[SCAN] MnFePd3Ni3 [P-4m2]: magnetization M = 1.3 μB/atom
[optB88-vdW] gamma′-AlPt3: calculated band gap E_g = 0.0 eV
[LDA] SnGeSe4 [P2_1/c], -0.8% uniaxial strain along [010]: E_strain = 0.220 meV per atom, σ (uniaxial, tension positive) = -0.213 GPa
[PBE] NbW [Cmmm]: cell length a = 3.231 Å, lattice constant b = 4.560 Å, lattice parameter c = 4.596 Å, ρ_calc = 13.57 g/cc, mean nearest-neighbour (NN) spacing = 2.795 Å
[PBE] GdVO4 [I4_1/amd], +1% biaxial strain in the (001) plane: cell length a = 7.353 Å, lattice parameter c = 6.344 Å, ρ_calc = 5.271 g/cc, mean nearest-neighbour (NN) spacing = 1.838 Å, minimum distance from O to its nearest neighbors = 1.726 Å, maximum first-shell O–neighbour separation r_max = 1.726 Å [measured: unstrained GdVO4 (I41/amd): density 5.47 g/cm³ (single crystal); unstrained GdVO4 (zircon type, I41/amd): a = 7.211, c = 6.35 Å (X-ray diffraction)]
[MACE-MPA-0+D3(BJ) (machine-learned potential)] W3MoSe8 [P-6m2], at 2 GPa: atomic volume = 20 Å³/atom
[EAM (force field)] Fe3Pt2Ni3 [P4mm] (remark: without LO-TO splitting): highest optical phonon frequency at Γ = 280 1/cm
[PBE] Mg3ZnO4 [Cmmm]: ρ_calc = 4.313 g/cc, mean nearest-neighbour (NN) spacing = 2.121 Å
[MS2] Sn [Pm-3m]: mean density of states in a window of roughly ±0.2 eV centred on E_F = 0.591 states/eV per atom
[HSEsol] InAlN2 [P3m1]: calculated band gap E_g = 1.9 eV [measured: Al0.5In0.5N (alloy, wurtzite, P63mc): optical gap 2.56 eV (film, sputtered on sapphire, degenerate n-type 10^20-10^21 cm-3, Burstein-Moss shifted)]
[MACE-MPA-0 (machine-learned potential)] Ta6WSi7 [C2/m] (remark: without LO-TO splitting): highest optical phonon frequency at Γ = 464 1/cm
[SevenNet-0 (machine-learned potential)] Pb2SrF6 [I4/mmm] (remark: without LO-TO splitting): highest optical phonon frequency at Γ = 388 1/cm